First-principles data

tetragonal Ag₈Al intermetallic [#139], (110) in-plane biaxial strain of -1.5% | EAM (force field) | energy relative to the unstrained cell 2.086 meV/atom | mean in-plane stress, positive in tension -1.368 GPa
PbNb2O6 [C2/m] | r2SCAN+rVV10 (remark: doubtful) | hole mass (harmonic mean over directions) 0.729 m_e
NiCu2In4 [R-3m], +2% biaxial strain in the (0001) plane | r2SCAN | lowest optical phonon at the zone centre (negative if imaginary) 68.09 cm⁻¹
CdHg3STe3 [Amm2], +0.8% biaxial strain in the (001) plane | Stillinger-Weber (force field) (remark: without LO-TO splitting) | highest zone-center phonon frequency 333 cm⁻¹
Tl2CuAgS2 [P-4m2] | vdW-DF-C09 | highest zone-centre vibration of the computed cell 270.2 cm⁻¹
tetragonal strontium indium oxide (Sr₂In₂O₅) [#123] | LDA (remark: doubtful: the gap is so narrow that the bands may be inverted) | hole mass (harmonic mean over directions) 0.786 m_e
cubic Ti₂CoPb intermetallic [#216] | WC | density of states within about 0.2 eV of the Fermi level 0.415 states/eV per atom | mean Fermi velocity 1.761 10⁵ m/s | spin polarisation near the Fermi level 60.37 % | largest spin moment on one atom 1.099 μB
LaCuO3 [R-3c], -1.5% biaxial strain in the (10-10) plane | LDA | calculated band gap 0.00 eV
orthorhombic Ta₂NiIrPt₂Zn₂ [#21], (001) in-plane biaxial strain of -1.6% | CHGNet 0.3.0 (machine-learned potential) (remark: without LO-TO splitting) | highest zone-center phonon frequency 154 cm⁻¹
tetragonal Ir₂CdAl intermetallic [#123], cell parameters taken from Ir₂ZnAl | r2SCAN (remark: without LO-TO splitting) | highest zone-center phonon frequency 412 cm⁻¹
hexagonal hafnium silicide (HfSi₂) [#180] | AM05 | density of states within about 0.2 eV of the Fermi level 0.345 states/eV per atom
La4Ag3Zn [P4/mmm], at 2 GPa | r2SCAN (remark: without LO-TO splitting) | highest zone-center phonon frequency 124 cm⁻¹
orthorhombic Ag₂CuAl intermetallic [#47] | LDA | density of states within about 0.2 eV of the Fermi level 0.265 states/eV per atom | mean Fermi velocity 11.43 10⁵ m/s
rhombohedral sodium molybdenum chloride (NaMoCl₆) [#148] | r2SCAN+SOC | calculated band gap 0.00 eV
chalcopyrite CdGeP₂, -1% strain applied along the [001] axis | optB88-vdW | calculated band gap 0.48 eV [lab value: unstrained CdGeP2 (chalcopyrite, I-42d): band gap = 1.72 eV]
monoclinic LiC₂O₂ [#12], (010) in-plane biaxial strain of +2% | HSE06 | volume 11.6 Å³ per atom
orthorhombic NbCoPd intermetallic [#44] | PBEsol | bulk modulus 213 GPa
orthorhombic Rb₂PdF₃Cl [#38], cell parameters taken from K₂PdF₃Cl | r2SCAN+D3(BJ)-ATM | static dielectric constant 4.5
tetragonal silver zinc aluminum telluride (AgZn₂AlTe₄) [#121] | PBEsol (remark: doubtful) | mean electronic relative permittivity 9.222 | mean lattice thermal conductivity at 300 K 5.362 W/(m K) | lattice thermal conductivity across the c axis at 300 K 5.419 W/(m K) | lattice thermal conductivity along the c axis at 300 K 5.247 W/(m K) | mean lattice thermal conductivity at 300 K with a single isotope of each element 5.436 W/(m K) | long-wavelength refractive index (mean over directions) 3.037
tetragonal MoCoNi₂Al₂ intermetallic [#139] | PBEsol | net magnetic moment 0.05 μB per atom
tetragonal cesium sodium palladium hydride (CsNaPdH₂) [#107], (001) in-plane biaxial strain of +0.75% | r2SCAN+D3(BJ)-ATM (remark: without LO-TO splitting) | highest zone-center phonon frequency 1773 cm⁻¹
NaIn3P2Te2 [P-4m2] | GAM | volume 32.8 Å³ per atom
cubic CdPdNiIn intermetallic [#216] | r2SCAN | density of states within about 0.2 eV of the Fermi level 0.451 states/eV per atom | mean Fermi velocity 8.044 10⁵ m/s | Drude plasma energy (mean over directions) 7.137 eV | resistivity times mean free path, ρλ (mean over directions) 8.237 10⁻¹⁶ Ω m²
orthorhombic tungsten titanium molybdenum telluride (WTiMo₂Te₈) [#25], P = 1.5 GPa | HSE03+SOC | density of states within about 0.4 eV of the Fermi level 0.329 states/eV per atom